crystal & space group & system & functional & result \\
\hline
HgZnCd2S4 & Amm2 & - & WC & aggregate shear-wave velocity VS 1.754 km s⁻¹; θD from the mean sound velocity 206.9 K \\
rhombohedral lanthanum sesquioxide & R-3c & N replacing O (N_{O}), 1 in 18 & PBEsol & net μ_spin per cell 1 μ_B; maximum local spin moment 0.677 μ_B \\